Calculated properties

r2SCAN+rVV10 run on α-AlF3(01-12) at its sixfold-coordinated site, reaction Al* + 3 F* + CH3SH(g) → Al vacancy + AlF2(SCH3)(g) + HF(g) at a top Al atom (originally bonded to 6 F), lateral cell area of 1.92 nm² (remark: this method missed its lab check on which materials etch) finished: overall reaction energy per atom removed = 6.48 eV
RPBE//r2SCAN+rVV10 run on (01-12) CrF3 at the fivefold site, reaction Cr* + 3 F* + 3 Hacac(g) → Cr vacancy + Cr(acac)3(g) + 3 HF(g) at a top Cr atom (originally bonded to 5 F), lateral cell area of 1.27 nm² (remark: r2SCAN+rVV10 missed its lab check on which materials etch; includes a rearrangement of the surface; its electronic state is in doubt) finished: overall reaction energy per atom removed = 2.02 eV
ωB97M-V//r2SCAN+rVV10 run on bulk solid phase of ZnCl2 (Pna21), etch reaction ZnCl2(s) + HI(g) → ZnClI(g) + HCl(g) (remark: only r2SCAN+rVV10 has a lab check's verdict) finished: overall reaction energy per atom removed = 1.30 eV
rev-vdW-DF2//r2SCAN+rVV10 run on fluorinated rutile SnO2(110) slab with 9.3 surface F per nm², reaction Sn* + 4 F* + C2H6(g) → Sn vacancy + SnF3(C2H5)(g) + HF(g) at a top Sn atom (originally bonded to 5 O and 1 F), lateral cell area of 1.29 nm² (remark: r2SCAN+rVV10 missed its lab check on which materials etch; sensitive to the slab's thickness) finished: overall reaction energy per atom removed = 4.88 eV
ωB97M-V//r2SCAN+rVV10 run on (01-12) InF3 surface, reaction In* + 3 F* + CF3COOH(g) → In vacancy + InF2(CF3COO)(g) + HF(g) at a top In atom (originally bonded to 6 F), lateral cell area of 1.17 nm² (remark: r2SCAN+rVV10 missed its lab check on which materials etch) finished: overall reaction energy per atom removed = 4.37 eV
r2SCAN+rVV10 run on solid nickel (Fm-3m), etch reaction Ni(s) + 2 HCl(g) + pyridine(g) → NiCl2(py)(g) + H2(g) (py = pyridine) finished: overall reaction energy per atom removed = -0.39 eV
RPBE//r2SCAN+rVV10 run on HfF4(100) with a single extra HfF4 formula unit, reaction Hf* + 4 F* + Si(CH3)3(OCH3)(g) → HfF3(OCH3)(g) + SiF(CH3)3(g) at the added Hf atom (originally bonded to 6 F), lateral cell area of 1.52 nm² (remark: r2SCAN+rVV10 missed its lab check on which materials etch) finished: overall reaction energy per atom removed = -0.32 eV
r2SCAN+rVV10 run on fluorinated (010)-oriented beta-phase Ga2O3, fluorine areal density 11.6×10¹⁴ cm⁻², reaction Ga* + 3 F* + CF3COOH(g) → Ga vacancy + GaF2(CF3COO)(g) + HF(g) at a top Ga atom (originally bonded to 3 F and 2 O), lateral cell area of 1.37 nm² (remark: this method missed its lab check on which materials etch; the surface is metastable, as it has a lower form) finished: overall reaction energy per atom removed = 4.62 eV